Computed values

crystal & system & functional & remark & transition level above valence band of β-Ga2O3 (+6/+5) [eV] & transition level above valence band of β-Ga2O3 (+5/+4) [eV] & transition level above valence band of β-Ga2O3 (+4/+3) [eV] \\
\hline
an O vacancy with 2 N in place of 2 O beside it near the interface of amorphous Al2O3 on β-Ga2O3(-201) & 1.1 Å into the β-Ga2O3 from interface 1 & HSE & one site in one model; a metastable level; involves a charge at which two N have bonded as N2 or its anion; the defect moves or rebonds away from this site; includes a wider rearrangement of the stack; this method missed its lab check & 2.00 & 1.61 & 1.94 \\